First-principles data

Si(100)-(2×1):H surface (one H per dimer atom) after substitution of Br for H at 3.4 sites/nm², recoil ejection of Br from the surface, PKA: outermost Br with 1 Br–Si bond to the surface, direction: outward normal, cell: 1.18 nm², temperature: 0 K; r²SCAN (remark: this method missed its lab check on differences between elements' cohesive energies); rigid dissociation energy for loss of neutral Br (no atoms relaxed): 3.65 eV